Computed values

| formula | symmetry | system | method | remark | result |
|---|---|---|---|---|---|
| H$_2$V$_2$O$_5$ | C2/m | (100) facet, 6.0 Å thick | DFT (r2SCAN) | - | VBM depth below vacuum 5.28 eV |
| Sc$_3$SiC | Pm$\bar{3}$m | neutral interstitial O atom, 40-atom supercell | DFT-PBEsol | doubtful: the cells may differ in a second way, such as a distortion that only some of them made, so their differences needn't come from the stated change | density of states within about 0.4 eV of the Fermi energy 0.470 states/eV per atom |
| perovskite GaYO$_3$ | Pnma | - | DFT (r2SCAN) | - | electron effective mass m* 0.47 m0 |
| intermetallic Pt$_5$ZnAl$_2$ | Cmmm | neutral Zn-site vacancy, 32-atom simulation cell, with respect to the elemental phases | DFT (r2SCAN) | - | defect formation enthalpy ΔH$_f$ 2.01 eV |
| BaCF | C2/m | - | PET-MAD-S 1.6 (machine-learned potential) | - | isotropic shear modulus μ (Hill approximation) 20.09 GPa; isotropic Young's modulus in the Voigt–Reuss–Hill (VRH) scheme 52.90 GPa; Voigt-Reuss-Hill Poisson ratio ν$_{VRH}$ 0.317; longitudinal wave speed c$_L$ in a polycrystal 4.157 km s⁻¹; speed of sound (shear waves, polycrystal) 2.154 km s⁻¹; elastic-constant Debye temperature T$_D$ 258.1 K |
| intermetallic CrAl$_3$ | P6$_3$/mmc | (0001) facet, 4.5 Å thick | DFT (LDA) | - | total magnetic moment per atom 0.00 μB/atom |
| intermetallic SrLa$_4$Ag$_5$ | P4/mmm | - | DFT (r2SCAN) | - | formation enthalpy -0.26 eV/atom |
| niobium tungsten aluminum nitride (NbW$_3$Al$_2$N$_6$) | R3 | - | hybrid DFT (HSE06) | - | formation enthalpy -0.54 eV/atom |
| zirconium niobium nitride (ZrNb$_2$N$_3$) | P$\bar{6}$m2 | neutral N-site vacancy (site 2 of 3), 48-atom supercell | HSE12s | - | density of states within about 0.4 eV of the Fermi energy 0.301 states/eV per atom |
| SrMgPd2Ga | I-4m2 | neutral Pd vacancy, 25-atom cell, from the pure elements | DFT (r2SCAN) | - | defect formation enthalpy ΔH$_f$ 1.55 eV |
| ordered Ba$_{1.5}$Sr$_{0.5}$SnO$_4$ | Amm2 | - | TPSS | doubtful: it includes the strain energy of another functional's geometry | mixing energy relative to Ba$_2$SnO$_4$ and Sr$_2$SnO$_4$ in the I4/mmm structure 6.867 meV/atom |
| scandium copper germanide (ScCuGe) | P$\bar{6}$2m | (10$\bar{1}$0) facet, 16.7 Å thick | r²SCAN+SOC | - | density of states within about 0.2 eV of the Fermi energy 0.235 states/eV per atom |